Simulation summary

Formula	Case	Theory	Remark	Result
amorphous SiO2 with 4.1 OH per nm²	N atom (in C5H9N2, which has no bond to the surface; bonded to 3 C; one of 2 alike) of reacted 1,3-dimethylimidazol-2-ylidene (turned into C5H9N2 (with H from the slab, with no bond to the surface)), coverage 0.69 per nm²	r2SCAN+rVV10	one small patch, and a learned potential made the glass; the surface is metastable, as it has a lower form; other products may be lower	min. N-C bond distance 1.33 angstrom; largest bond length d(N–C) 1.46 angstrom; perpendicular height above the outermost heavy atom of the adsorbate-free substrate -0.7 angstrom
P-doped silica glass (PSG, atomic P/Si = 1/8, Si32P4O74 supercell)	reaction Si-O + H2O → Si-OH + H-O of one molecule with one Si-O bond, one 1.65 Å bond screened for low product energy, nearest neighbours 4 O for the attacked Si and 1 P plus 1 Si for the leaving O, whose bond angle is 130°	PBE0-D3(BJ) on r2SCAN+rVV10 geometries	the same calculation in r2SCAN+rVV10 missed its lab check on reaction energies; the glass is a bond-switching model	reaction energy ΔE referenced to the isolated molecule and the bare glass, negative if favorable -0.82 eV